Simulation summary

formula & system & theory & remark & Bader charge of the reacting Ru atom at the transition state [e] & Bader charge of the reacting Hf atom at the transition state [e] & Bader charge of the reacting C atom at the transition state [e] \\
\hline
bare Ru(0001) slab & reaction Hf(MeCp)2Me(OMe) → Hf(MeCp)2(OMe)* + Me* (Hf(MeCp)2Me(OMe) = methoxo(methyl)bis(methylcyclopentadienyl)hafnium) at a full inhibitor layer of trimethoxy(propyl)silane (bound by Si(nPr)(OMe)3 → SiC6H15O3* + ½ H2; 1.9 per nm²), 1.57 nm² cell & r2SCAN+rVV10 & an unconfirmed saddle & 0.06 & 2.16 & -0.40 \\